Computed values

Calculations on MoCl5 adsorbed on Mo(110) with an Cl precoverage of 8.0 nm⁻² (1.12 nm² cell) with rev-vdW-DF2 (remark: the layer rearranges into a higher form than its reference, and a lower one may exist; an adsorbed state may be short-lived) yield a shortest interfacial Cl–Mo bond, adsorbate Cl to surface Mo of 2.46 Å and a longest intra-adsorbate Mo-Cl bond length of 2.71 Å.